Formula  Space group  Theory  Result
lead hydroxide  Pna21  r²SCAN+rVV10  magnetization M 0.0 Bohr magnetons per atom
SnGe5Te3  P3m1  r²SCAN+rVV10  magnetization M 0.0 Bohr magnetons per atom
Zr2MgBaSe6  P-31m  HSE06  calculated smallest direct gap 2.29 eV
NbCsI4Cl2  C2/m  HSEsol  calculated smallest direct gap 1.63 eV; density 4.23 g/cm³
Lu2C  R-3m  r2SCAN  shear modulus of elasticity 44 GPa; tensile modulus 111 GPa
double perovskite RuCoY2O6  -  r²SCAN+U  calculated smallest direct gap 0.55 eV
Fe2MoO4  P4122  HSE06  mean atomic volume 11 Å^3/atom
TaRbSe3  Cmc21  HSEsol  calculated smallest direct gap 0.24 eV; density 5.86 g/cm³